Simulation summary

With r2SCAN+D3(BJ)-ATM, we obtain for rhombohedral Zn₃CdSe₃Te [R3m] a theoretical band gap of 1.02 eV. Calculations on orthorhombic Cd₃ZnBa₂Ge₄ [C222] with PET-MAD-S 1.6 (machine-learned potential) (remark: without LO-TO splitting) yield a highest zone-center phonon of 200 cm-1.